{"formula": "rhombohedral moly disulfide", "case": "-2.4% (0001) biaxial strain, out-of-plane dimension fixed", "xc": "CHGNet 0.3.0+D3(BJ) (machine-learned potential)", "elastic strain energy [meV atom⁻¹]": 17.41, "average of the two in-plane principal stresses (tension taken as positive) [GPa]": -6.907}
{"formula": "LiO (dilithium peroxide)", "sg": "P4_2/mnm", "case": "+0.8% uniaxial deformation along [100]", "xc": "BLYP", "elastic strain energy [meV atom⁻¹]": 0.013, "σ (uniaxial, tension positive) [GPa]": 0.121}
{"formula": "Ca2SnSe2S", "sg": "Imm2", "case": "biaxial ε_∥ = +2.25%, (001) plane", "xc": "LDA", "elastic strain energy [meV atom⁻¹]": 8.640, "average of the two in-plane principal stresses (tension taken as positive) [GPa]": 2.447}
{"formula": "SrH2PbO2BrCl", "sg": "Cm", "case": "+2% uniaxial deformation along [100]", "xc": "PBEsol", "elastic strain energy [meV atom⁻¹]": 0.734, "σ (uniaxial, tension positive) [GPa]": 0.641}
{"formula": "SrCa4O5", "sg": "C2/m", "case": "biaxial ε_∥ = -1.6%, (001) plane", "xc": "PBEsol", "elastic strain energy [meV atom⁻¹]": 5.514, "average of the two in-plane principal stresses (tension taken as positive) [GPa]": -3.997}
{"formula": "SnGe2Si5", "sg": "Pmm2", "case": "biaxial ε_∥ = -3.6%, (100) plane", "xc": "LDA", "elastic strain energy [meV atom⁻¹]": 29.32, "average of the two in-plane principal stresses (tension taken as positive) [GPa]": -5.985}
{"formula": "SnSi7", "sg": "P-4m2", "case": "+1% biaxial strain in the (001) plane, other dimensions held", "xc": "PBEsol", "elastic strain energy [meV atom⁻¹]": 2.503, "average of the two in-plane principal stresses (tension taken as positive) [GPa]": 1.888}
{"formula": "SnSi3", "sg": "Imm2", "case": "+1.6% uniaxial deformation along [001]", "xc": "PBEsol", "elastic strain energy [meV atom⁻¹]": 2.240, "σ (uniaxial, tension positive) [GPa]": 1.908}
{"formula": "chalcostibite copper antimony disulphide", "case": "+2.4% (100) biaxial strain, out-of-plane dimension fixed", "xc": "PET-OMat-S+D3(BJ) (machine-learned potential)", "elastic strain energy [meV atom⁻¹]": 10.22, "average of the two in-plane principal stresses (tension taken as positive) [GPa]": 3.137}
{"formula": "ScInN2", "sg": "R3m", "case": "-1.5% biaxial strain in the (0001) plane, other dimensions held", "xc": "PBEsol", "elastic strain energy [meV atom⁻¹]": 7.722, "average of the two in-plane principal stresses (tension taken as positive) [GPa]": -5.478}
{"formula": "SrAl2Te4", "sg": "P4/nbm", "case": "biaxial ε_∥ = -2%, (110) plane", "xc": "LDA", "elastic strain energy [meV atom⁻¹]": 6.568, "average of the two in-plane principal stresses (tension taken as positive) [GPa]": -1.607}
{"formula": "InAlN2", "sg": "Pmc21", "case": "-0.8% biaxial strain in the (010) plane", "xc": "r2SCAN", "elastic strain energy [meV atom⁻¹]": 1.780, "average of the two in-plane principal stresses (tension taken as positive) [GPa]": -2.603}
{"formula": "BaB2GeO6", "sg": "R-3", "case": "-1.5% uniaxial deformation along [0001]", "xc": "r2SCAN", "elastic strain energy [meV atom⁻¹]": 0.627, "σ (uniaxial, tension positive) [GPa]": -1.131}
{"formula": "Mg2Zn2S3Se", "sg": "P3m1", "case": "-1% uniaxial deformation along [11-20]", "xc": "r2SCAN", "elastic strain energy [meV atom⁻¹]": 0.492, "σ (uniaxial, tension positive) [GPa]": -0.720}
{"formula": "rutile GeO2", "sg": "P42/mnm", "case": "+2% biaxial strain in the (110) plane, other dimensions held", "xc": "PBEsol", "elastic strain energy [meV atom⁻¹]": 14.67, "average of the two in-plane principal stresses (tension taken as positive) [GPa]": 11.99}
{"formula": "PbSi2CGe2", "sg": "P3m1", "case": "biaxial ε_∥ = +2%, (11-20) plane", "xc": "PET-OMat-S (machine-learned potential)", "elastic strain energy [meV atom⁻¹]": 8.109, "average of the two in-plane principal stresses (tension taken as positive) [GPa]": 2.989}
{"formula": "Be3ZnSe4", "sg": "P-43m", "case": "biaxial ε_∥ = +1%, (110) plane", "xc": "r2SCAN", "elastic strain energy [meV atom⁻¹]": 1.821, "average of the two in-plane principal stresses (tension taken as positive) [GPa]": 1.624}
{"formula": "WNi4", "sg": "I4/m", "case": "-1.2% uniaxial strain along [110]", "xc": "MEAM (force field)", "elastic strain energy [meV atom⁻¹]": 1.092, "σ (uniaxial, tension positive) [GPa]": -2.530}
{"formula": "Li3AgCl4", "sg": "R3m", "case": "biaxial ε_∥ = -1%, (0001) plane", "xc": "SevenNet-l3i5 (machine-learned potential)", "elastic strain energy [meV atom⁻¹]": 0.487, "average of the two in-plane principal stresses (tension taken as positive) [GPa]": -0.346}
{"formula": "Cu3SbS4", "sg": "P-43m", "case": "-2.4% uniaxial deformation along [111]", "xc": "PET-OMat-S (machine-learned potential)", "elastic strain energy [meV atom⁻¹]": 2.666, "σ (uniaxial, tension positive) [GPa]": -1.768}
{"formula": "HgGaAlS3Se", "sg": "P1", "case": "-3% (010) biaxial strain, out-of-plane dimension fixed", "xc": "LDA", "elastic strain energy [meV atom⁻¹]": 15.42, "average of the two in-plane principal stresses (tension taken as positive) [GPa]": -3.874}
{"formula": "FrCdCl3", "sg": "Pm-3m", "case": "shear strain of +2.25% between the [110] and [001] directions", "xc": "SG4", "elastic strain energy [meV atom⁻¹]": 0.633, "τ_shear [GPa]": 0.316}
{"formula": "ZrNbN2", "sg": "P4/mmm", "case": "+2.25% shear strain between [110] and [001]", "xc": "SevenNet-0 (machine-learned potential)", "elastic strain energy [meV atom⁻¹]": 0.632, "τ_shear [GPa]": 0.772}
{"formula": "Ba2OsBiO6", "sg": "R-3", "case": "-0.75% uniaxial strain along [1-100]", "xc": "r2SCAN", "remark": "not the ground state; doubtful: the cells may differ in a second way, such as a distortion that only some of them made, so their differences needn't come from the stated change", "elastic strain energy [meV atom⁻¹]": 0.127, "σ (uniaxial, tension positive) [GPa]": 0.590}